PBEsol+DMFT predicts that AgFe₂S₃ in P2₁/c, no. 14 has a largest lasting moment of a d shell in the paramagnet of 0.795 μB, a largest instantaneous moment of a d shell of 2.023 μB and a mass enhancement of the quasiparticles of 1.698.
PBEsol+DMFT predicts that Co₂CrGa in Fm3̄m, no. 225 has a largest lasting moment of a d shell in the paramagnet of 2.431 μB and a largest instantaneous moment of a d shell of 2.961 μB.